Computed values

tetragonal intermetallic Fe3Co3Ni (space group I4mm), (110) facet, 6.9 Å film | PET-OMat-S (machine-learned potential) | E_surf: 2.53 J/m^2